Calculated properties

PBEsol gives Ca₂Si₂AsP₂Cl₃ (space group No. 8) (remark: doubtful: the result may have an error that comes from the set-up or the analysis) a mean distance from the Cl site to its first shell of neighbours of 2.704 Å.
PBE predicts that NaCoZr₂Cl₁₁ (space group No. 12) has a mean distance from the Cl site to its first shell of neighbours of 2.648 Å.
PBE predicts that Li2AgCl3 (space group C2/m) has a mean distance from the Cl site to its first shell of neighbours of 2.579 Å.
PBE+D3(BJ) predicts that SbTaCl8 (space group P2/m) has a mean distance from the Cl site to its first shell of neighbours of 2.400 Å.